r2SCAN+rVV10 gives a surface O atom (bonded to 3 Al, and to Zr of the adsorbate; 0.1 Å below the adsorbate-free surface's top heavy atom; one of 3 alike) beside intact adsorbed Zr(NMe2)4 on clean α-Al2O3(0001) surface (surface concentration Γ = 0.73 nm⁻²) a d_min(O–Al) of 1.78 Å, a longest O–Al bond length of 1.97 Å and a r(O_surf–Zr_ads) of 2.38 Å.